DFT results

rev-vdW-DF2 run on dissociation of adsorbed Al(CH3CH(CH2)CH3)(Cp) into adsorbed Al(Cp) and CH3CH(CH2)CH3 fragments on the Al/Rh-terminated RhAl(110) surface finished: Al-C bond length in the transition state (breaking bond) = 2.58 Å, absolute value of the transition-state imaginary frequency, frozen slab = 111 cm^-1, q_ads(TS), net Bader charge = 0.32 e, ZPE difference between transition state and initial state = -0.04 eV
rev-vdW-DF2 run on the reaction Al(CH3)Cl2* → AlCl2* + CH3* on Al/Ni-terminated NiAl(110) finished: Al-C bond length in the transition state (breaking bond) = 2.90 Å, absolute value of the transition-state imaginary frequency, frozen slab = 92 cm^-1, q_ads(TS), net Bader charge = -0.29 e, ZPE difference between transition state and initial state = -0.02 eV
rev-vdW-DF2 run on the reaction Al(CH3)ClF* → AlClF* + CH3* on Al-terminated γ-TiAl(110) finished: Al-C bond length in the transition state (breaking bond) = 2.72 Å, absolute value of the transition-state imaginary frequency, frozen slab = 98 cm^-1, q_ads(TS), net Bader charge = -1.39 e, ZPE difference between transition state and initial state = -0.01 eV
rev-vdW-DF2 run on dissociation of Al(CH3CH(CH2)CH3)3I* into Al(CH3CH(CH2)CH3)2I* and CH3CH(CH2)CH3* on Al/Sc-terminated Al3Sc(111) finished: Al-C bond length in the transition state (breaking bond) = 2.47 Å, absolute value of the transition-state imaginary frequency, frozen slab = 139 cm^-1, q_ads(TS), net Bader charge = -0.75 e, ZPE difference between transition state and initial state = -0.02 eV
rev-vdW-DF2 run on the reaction Al(C2H5)3* → Al(C2H5)2* + C2H5* on Al-terminated θ-CuAl2(001) precovered with 2.2 dmap per nm², 1.83 nm² cell, dmap: 1-dimethylamino-2-propoxide (remark: the layer rearranges into a higher form than its reference, and a lower one may exist) finished: Al-C bond length in the transition state (breaking bond) = 2.88 Å, absolute value of the transition-state imaginary frequency, frozen slab = 71 cm^-1, ZPE difference between transition state and initial state = -0.01 eV
rev-vdW-DF2 run on the reaction Al(CH3CH(CH2)CH3)* + H* → Al* + CH3CH(CH3)CH3* on Al-terminated Al3Ti(110) finished: Al-C bond length in the transition state (breaking bond) = 2.21 Å, C-H bond length in the transition state (forming bond) = 1.44 Å, absolute value of the transition-state imaginary frequency, frozen slab = 1303 cm^-1, q_ads(TS), net Bader charge = -0.22 e, ZPE difference between transition state and initial state = -0.03 eV
rev-vdW-DF2 run on reaction Al(C2H5)(Cp)* → Al(C2H5)* + (Cp)* on Al-terminated RuAl(100) (remark: the barrier may be too low, as DFT didn't follow the whole path) finished: Al-C bond length in the transition state (breaking bond) = 3.20 Å, absolute value of the transition-state imaginary frequency, frozen slab = 32 cm^-1, q_ads(TS), net Bader charge = -2.28 e, ZPE difference between transition state and initial state = -0.04 eV
rev-vdW-DF2 run on the reaction AlH2(CH3)* → AlH2* + CH3* on Al/Ir-terminated IrAl(110) (remark: the barrier may be far too high, as the path may not begin at the reactant's lowest pose) finished: Al-C bond length in the transition state (breaking bond) = 2.63 Å, absolute value of the transition-state imaginary frequency, frozen slab = 183 cm^-1, q_ads(TS), net Bader charge = 0.41 e, ZPE difference between transition state and initial state = -0.04 eV